InGa₂PBi₂ (space group P3m1)
functional: PBEsol+D3(BJ)
remark: doubtful: it includes the strain energy of another functional's geometry
formation energy: 0.12 eV/atom

As2OSeS (space group P1)
functional: r2SCAN+D3(BJ)
remark: doubtful
hole mass (harmonic mean over directions): 0.442 m_e

SrAlSnH (space group P3m1)
functional: HSE06
mean electron effective mass: 0.27 m_e

Heusler MnPd₂In, -1.5% biaxial strain in the (001) plane
functional: r2SCAN+SOC
net magnetic moment: 1.11 μB/atom

MgZnSe₂ (space group R3m), +3% biaxial strain in the (0001) plane
functional: PBEsol
theoretical band gap: 1.24 eV

alpha-TiAu
functional: PET-OMAD-S (machine-learned potential)
remark: without LO-TO splitting
highest zone-center phonon frequency: 281 cm-1

Ga₅AlN₂P₄ (space group P3m1)
functional: HSE06
theoretical band gap: 0.00 eV

Zn₃HgSe₄ (space group Amm2)
functional: r2SCAN+D3(BJ)
remark: doubtful: it includes the strain energy of another functional's geometry
energy of mixing from HgSe and ZnSe in the P42/mnm structure: 21.40 meV/atom

KLiPdF6 (space group P312)
functional: RPA@r2SCAN
formation energy: -2.16 eV/atom

Mg₂Hg₂Se₃Te (space group R3m), -1% biaxial strain in the (11-20) plane
functional: r²SCAN
strain normal to the (11-20) plane: 0.973 %

AlP2 (space group P6/mmm)
functional: r²SCAN
volume: 15.6 Å³/atom

ZrCuGe (space group P4/nmm)
functional: r2SCAN+SOC
volume: 16.3 Å³/atom

CuAu₂In (space group P4/mmm)
functional: r²SCAN
remark: without LO-TO splitting
highest zone-center phonon frequency: 155 cm-1

Cu₆SnMoSe₄S₄ (space group Imm2)
functional: r²SCAN
remark: without LO-TO splitting
highest zone-center phonon frequency: 428 cm-1

Ga₂Al₃As₅ (space group Cm)
functional: LDA
remark: doubtful
mean electron effective mass: 0.08 m_e

RbZnI₃ (space group Cmc2₁)
functional: PBEsol
mean electron effective mass: 0.30 m_e

Mg₂PdNi (space group P4/mmm)
functional: vdW-DF2
remark: doubtful: it relaxed to a cell whose proportions differ from the given one's by over 8%
density of states within about 0.2 eV of the Fermi level: 0.501 states/eV per atom
mean Fermi velocity: 5.276 10⁵ m/s

NiCuZnAl (space group F4̄3m)
functional: HSE06
elastic constant C44: 103.3 GPa
Poisson's ratio (Hill average): 0.327

La₂AlGaO₆ (space group R3̄)
functional: PBEsol
remark: doubtful: the cell is unstable against strain in DFT
elastic constant C11: 252.2 GPa
elastic constant C12: 208.9 GPa
elastic constant C13: 103.2 GPa
elastic constant C33: 355.0 GPa
elastic constant C44: 48.01 GPa

CsZnInBr₄Cl₂ (space group C2)
functional: PET-OMAD-S (machine-learned potential)
bulk modulus: 16 GPa

Zr2MgIn (space group I4/mmm)
functional: HSE06
formation energy: -0.21 eV/atom

CsRbAu₂F₈ (space group Imm2)
functional: BEEF-vdW
remark: doubtful: the cell and its end members may not have kept one structure
energy of mixing from CsAuF4 and RbAuF4 in the Immm structure: 3.049 meV/atom

MgCdZn2S4 (space group P-42m)
functional: PBEsol
static dielectric constant: 8.6

VTa₂ (space group I4/mmm)
functional: HSE06
formation energy: 0.01 eV/atom